DFT results

1. monoclinic Cd6Hg2MgZnTe10 (Pm, #6): PET-MAD-S 1.6 (machine-learned potential) bulk modulus B 39 GPa